Q: What does DD-RSH-CAM give for scandium on the zinc site (Sc_{Zn}) in wurtzite ZnO?
A: The distance from the Sc atom to its nearest neighbour, O (charge +1) is 1.97 Å and the displacement of the Sc atom from the lattice site (charge +1) is 0.03 Å.